Simulation summary

According to HSE06, a (10-10) film of ZnAgHf (around 13 Å in thickness, indices relative to the ordered structure's axes, outermost Ag exchanged for Cd) has a work function of 4.30 eV.
According to PET-OMat-S (machine-learned potential), the orthorhombic GaCrAg2F8 (010) surface (Cmmm) (film thickness 7.6 Å) has a surface energy of 0.08 J/m².